Computed values

Calculations on antisite disorder in Al3Li in Pm-3m (long-range order parameter 0.74, where 1 is ordered and 0 random) with PBEsol yield a typical distance from Li to the nearest Li of 2.84 Å, a typical distance from Li to the nearest Al of 2.81 Å and a typical distance from Al to the nearest Al of 2.82 Å.